First-principles data

According to LAK with a full core hole on r²SCAN geometries, an O atom (neighbours Ga at 1.95 Å (which has 4 O), Ga at 1.99 Å (5 O), Zn at 2.01 Å (4 O), In at 2.23 Å (5 O)) in a-InGaZnO4 obtained at a quenching rate of 270 K ps⁻¹ (pristine, quenched model 4, 1 eV broadening, energies calibrated against the measured ZnO peak) (remark: such values missed their lab check; a learned potential made the glass) has an onset of the O K-edge absorption (where the cross-section reaches 0.25 Mb) of 532.27 eV, a centroid of the O K-edge absorption (over 528 to 548 eV) of 538.80 eV, a peak energy of the O K-edge absorption (1st of 3 peaks) of 533.8 eV, a peak energy of the O K-edge absorption (2nd of 3 peaks) of 539.9 eV and a peak energy of the O K-edge absorption (3rd of 3 peaks) of 545.5 eV.